Computed values

When CaLa2TiO6 [#14] is calculated with HSE06, the formation energy is -3.41 eV/atom.
We ran r²SCAN+U on MnSc2O4 [#227] and found that its total magnetic moment per atom is 0.00 Bohr magnetons per atom.
When Mn3Ga2O8 [#12] is calculated with r²SCAN+U, the cell volume per atom is 11.4 A^3/atom.
We ran HSE06 on LiYSiO4 [#14] and found that its lattice thermal conductivity (LTC) along the highest-LTC direction, HSE06-BTE, 300 K is 7.77 W m⁻¹ K⁻¹.
We ran r2SCAN on Mg3NiO4 [#221] and found that its bulk modulus K is 179 GPa.
When erbium aluminium garnet [#230] is calculated with r²SCAN+U, at the ground state's structure, the estimated energy of the trivalent cerium 5d state below the bottom of the conduction band is 0.80 eV.
We ran r2SCAN on the (10-14) face of Sc2TlP [#166] and found that its E_vac − E_F is 3.71 eV.
We ran r2SCAN on ThScSn [P63/mmc] and found that its bulk modulus K is 78 GPa.